[PBEsol+D3(BJ)] Mg₃ZnO₄ (100) surface (P4/nmm, No. 129), 7.5 Å thick film: EA = 3.0 eV
[r2SCAN+rVV10] VBiO3 (Pnma), (100) surface, 8.4 Å film: EA = 3.7 eV
[PBEsol] RbCrCl₃ (100) surface (C2/c, No. 15), 12.0 Å thick film (remark: not the ground state): EA = 3.0 eV
[optB88-vdW] SnPt₂S₂Se₄ (C2/m, No. 12), ultrathin sheet, 1 monolayer: EA = 4.6 eV
[HSE06] NaIBr₂ (112̄0) surface (P6₃/mmc, No. 194), 6.9 Å thick film: EA = 4.0 eV
[PBEsol] CaHgBr2 (R-3m), (11-20) surface, 4.1 Å film: EA = 2.6 eV
[HSE06+D3] BiTe2Br4 (P-1), sheet, 2 layers: EA = 5.6 eV
[PBEsol] RbLiBr₂ (001) surface (Immm, No. 71), 7.7 Å thick film: EA = 2.3 eV